First-principles data

According to r2SCAN+rVV10, a freestanding (110)-oriented monoclinic Hf0.5Zr0.5O2 (P21/c) thin film with a thickness of 8 cation layers (alternating planes of hafnium and zirconium, uptake of 3 HCl per 38 Å² cell on each face) (remark: the same calculation in HSE06 missed its lab check; sensitive to the arrangement of H; the k-mesh can miss a band edge) has an ionization energy from the bulk VBM at the surface with the higher vacuum level of 8.89 eV and an E_vac − E_VBM(bulk) on the side with the lower vacuum level of 8.76 eV.